Simulation summary

Q: What does PBEsol give for SrBiO2Br (P21/m)?
A: The formation energy is -2.02 eV/atom.

Q: What does optB88-vdW give for tetragonal Ga2YLa (P4/mmm) (remark: doubtful: it includes the strain energy of another functional's geometry)?
A: The formation energy is -0.61 eV/atom.

Q: What does HSE06 give for hexagonal Ga2IrBa (P63/mmc) (remark: doubtful: it includes the strain energy of another functional's geometry)?
A: The formation energy is -0.57 eV/atom.

Q: What does SCAN give for Sc5SiS4 (I4/m) (remark: doubtful: it includes the strain energy of another functional's geometry)?
A: The formation energy is -1.89 eV/atom.

Q: What does PBEsol give for La2Pd2Au3 (C2/m)?
A: The formation energy is -0.76 eV/atom.

Q: What does r2SCAN give for hexagonal Fe6Ge2P (P-62m)?
A: The formation energy is -0.11 eV/atom.

Q: What does PBEsol give for tetragonal ordered Pd3PtZn1.5Cd0.5 (I4mm)?
A: The formation energy is -0.36 eV/atom.

Q: What does HSE06 give for cubic IrMoTaTi (F-43m) (remark: doubtful: it includes the strain energy of another functional's geometry)?
A: The formation energy is -0.73 eV/atom.